Computed values

r²SCAN gives the (100) surface of BeHgS2 (Pna21) (16.0 Å film) a surface formation energy of 0.4 J/m². r²SCAN gives the (311) surface of CaTl3 (Pm-3m) (5.7 Å film) (remark: doubtful: the cells may differ in a second way, such as a distortion that only some of them made, so their differences needn't come from the stated change) a surface formation energy of 0.5 J/m². EAM (force field) gives the (010) face of Fe₅Ni₆Cu (Cmmm, no. 65) (d_slab = 10.5 Å) a surface formation energy of 1.7 J/m². HISS+SOC gives the (001) surface of PtS2 (Fd-3m) (10.0 Å film) (remark: doubtful: it includes the strain energy of another functional's geometry) a surface formation energy of 1.0 J/m². DFT-LDA gives the (100) face of Rb₂ZnAsH (P2₁/m, no. 11) (d_slab = 13.4 Å) (remark: doubtful: it includes the strain energy of another functional's geometry) a surface formation energy of 0.2 J/m². r²SCAN predicts that the (010) face of MgCd₄Se₂Te₃ (Cm, no. 8) (d_slab = 4.5 Å) has a surface formation energy of 0.3 J/m². PET-OMAD-S (machine-learned potential) predicts that the (112̄0) face of PdS (P6₃/mmc, no. 194) (d_slab = 5.4 Å) has a surface formation energy of 0.6 J/m². GGA-PBEsol gives the (100) face of CoNiSi₂ (P2₁, no. 4) (d_slab = 4.4 Å) a surface formation energy of 1.6 J/m². HISS predicts that the (110) face of Ag₂PbBr₄ (C2/m, no. 12) (d_slab = 12.7 Å) (remark: doubtful: it includes the strain energy of another functional's geometry) has a surface formation energy of 0.2 J/m². HSE gives the (100) face of LaRhAsF (P4/nmm, no. 129) (d_slab = 12.0 Å) (remark: doubtful: it includes the strain energy of another functional's geometry) a surface formation energy of 0.9 J/m². r2SCAN+rVV10 predicts that the (110) surface of Y2PdAg (P4/mmm) (9.9 Å film) has a surface formation energy of 1.2 J/m². r²SCAN gives the (11-20) surface of GaAlAs2 (P-3m1) (11.2 Å film) a surface formation energy of 0.3 J/m². SCAN+rVV10 gives the (11-20) surface of In4P3Sb (R3m) (6.4 Å film) (remark: doubtful: it includes the strain energy of another functional's geometry) a surface formation energy of 0.7 J/m². SevenNet-l3i5 (machine-learned potential) gives the (001) face of Rh₄Co (C2/m, no. 12) (d_slab = 11.2 Å) a surface formation energy of 1.6 J/m². rSCAN predicts that the (010) face of orthorhombic BeSiN₂ (Pna2₁, no. 33) (d_slab = 8.6 Å) (remark: doubtful: it includes the strain energy of another functional's geometry) has a surface formation energy of 2.6 J/m². r²SCAN predicts that the (10-10) surface of NiPbF6 (R-3) (6.0 Å film) has a surface formation energy of 0.6 J/m². MS-PBEl gives the (001) face of AuAsTe (P1̄, no. 2) (d_slab = 12.1 Å) (remark: doubtful: it includes the strain energy of another functional's geometry) a surface formation energy of 0.1 J/m². HSE predicts that the (010) face of PbCd₂ZnSe₄ (Cm, no. 8) (d_slab = 6.4 Å) has a surface formation energy of 0.2 J/m². As measured, V (bcc, Im-3m) has a mean surface energy of 2.5 J/m². DFT-LDA predicts that the (111) face of V (Im3̄m, no. 229) (d_slab = 16.2 Å) (remark: doubtful: it includes the strain energy of another functional's geometry) has a surface formation energy of 2.9 J/m². PET-MAD-S 1.6 (machine-learned potential) predicts that the (101) surface of CaCu4Zn4 (I4/m) (7.6 Å film) has a surface formation energy of 1.2 J/m². PET-OMAD-S (machine-learned potential) gives the (112̄0) face of CsPbTlCl₆ (P312, no. 149) (d_slab = 14.4 Å) a surface formation energy of 0.1 J/m². GGA-PBEsol gives the (100) face of K₂NaI₃ (Immm, no. 71) (d_slab = 9.5 Å) a surface formation energy of 0.2 J/m². r2SCAN+SOC gives the (101̄0) face of Zr₂Ta₃Ir (P6₃/mmc, no. 194) (d_slab = 9.5 Å) a surface formation energy of 2.5 J/m². HSE predicts that the (100) surface of Sr2NiH5 (I4mm) (7.8 Å film) (remark: doubtful: it includes the strain energy of another functional's geometry) has a surface formation energy of 0.7 J/m².